Computed values

According to rev-vdW-DF2, the band of the Mo-O stretch of O bonded to Mo (the higher in wavenumber of 2 such; one mode per cell) at the reacting site after the step O-SiMe3* + MoO2Cl2 → O-MoO2Cl* + SiMe3Cl (earlier: SiMe3(NMe2) binds at O-H and loses NMe2 as HNMe2) on α-cristobalite SiO2(101) with 4.9 single silanols per nm² (1.6 nm² cell) (remark: such values missed their lab check in r2SCAN+rVV10; the product may have lower forms) has a band position (harmonic approximation) of 987 cm-1.